Calculated properties

SrCu5P3 (space group No. 63); r2SCAN (remark: another defect is cheaper); lowest formation energy of an A_B + B_A antisite defect pair 3.72 eV
Ag2Ga2Te3S (space group No. 5); r2SCAN+rVV10; lowest formation energy of an A_B + B_A antisite defect pair 1.13 eV